Simulation summary

According to r2SCAN, PdAu2Bi (space group P4/mmm, tetragonal) has a reflectivity for light of wavelength 450 nm of 55 %, a reflectivity for light of wavelength 550 nm of 59 %, a reflectivity for light of wavelength 633 nm of 61 % and a reflectivity for light of wavelength 650 nm of 62 %.
According to r2SCAN, Ca2Ag5Ga2 (space group P4/mmm, tetragonal) has a reflectivity for light of wavelength 450 nm of 68 %, a reflectivity for light of wavelength 550 nm of 73 %, a reflectivity for light of wavelength 633 nm of 73 % and a reflectivity for light of wavelength 650 nm of 72 %.
At the r2SCAN level, Sc4SnC2As (space group P-6m2, hexagonal) shows a reflectivity for light of wavelength 450 nm of 43 %, a reflectivity for light of wavelength 550 nm of 57 %, a reflectivity for light of wavelength 633 nm of 52 % and a reflectivity for light of wavelength 650 nm of 51 %.
According to r2SCAN, La2RuRh3Sb4 (space group P-4m2, tetragonal) has a reflectivity for light of wavelength 450 nm of 39 %, a reflectivity for light of wavelength 550 nm of 47 %, a reflectivity for light of wavelength 633 nm of 51 % and a reflectivity for light of wavelength 650 nm of 52 %.
According to r2SCAN, Nb6IrAu (space group Pm-3, cubic) has a reflectivity for light of wavelength 450 nm of 67 %, a reflectivity for light of wavelength 550 nm of 65 %, a reflectivity for light of wavelength 633 nm of 67 % and a reflectivity for light of wavelength 650 nm of 68 %.
According to r2SCAN, BaMgCuSn2 (space group I-4m2) has a reflectivity for light of wavelength 450 nm of 45 %, a reflectivity for light of wavelength 550 nm of 50 %, a reflectivity for light of wavelength 633 nm of 45 % and a reflectivity for light of wavelength 650 nm of 44 %.
At the r2SCAN level, TbIr4B4 (space group P4_2/n, tetragonal) shows a reflectivity for light of wavelength 450 nm of 45 %, a reflectivity for light of wavelength 550 nm of 49 %, a reflectivity for light of wavelength 633 nm of 47 % and a reflectivity for light of wavelength 650 nm of 47 %.
According to r2SCAN, NdNi2Al3 (space group P6/mmm, hexagonal) has a reflectivity for light of wavelength 450 nm of 52 %, a reflectivity for light of wavelength 550 nm of 45 %, a reflectivity for light of wavelength 633 nm of 44 % and a reflectivity for light of wavelength 650 nm of 44 %.
According to r2SCAN, Mg2CuZn2 (space group Pmmn, orthorhombic) has a reflectivity for light of wavelength 450 nm of 76 %, a reflectivity for light of wavelength 550 nm of 74 %, a reflectivity for light of wavelength 633 nm of 72 % and a reflectivity for light of wavelength 650 nm of 71 %.
At the r2SCAN level, PdPtZn6 (space group P4/mmm, tetragonal) shows a reflectivity for light of wavelength 450 nm of 55 %, a reflectivity for light of wavelength 550 nm of 59 %, a reflectivity for light of wavelength 633 nm of 75 % and a reflectivity for light of wavelength 650 nm of 76 %.
According to r2SCAN+rVV10, Au3Sn2Sb2 (space group C2/m) has a reflectivity for light of wavelength 450 nm of 71 %, a reflectivity for light of wavelength 550 nm of 71 %, a reflectivity for light of wavelength 633 nm of 71 % and a reflectivity for light of wavelength 650 nm of 71 %.
At the r2SCAN level, Zr3Ir2Si3 (space group Cmcm, orthorhombic) shows a reflectivity for light of wavelength 450 nm of 47 %, a reflectivity for light of wavelength 550 nm of 46 %, a reflectivity for light of wavelength 633 nm of 47 % and a reflectivity for light of wavelength 650 nm of 47 %.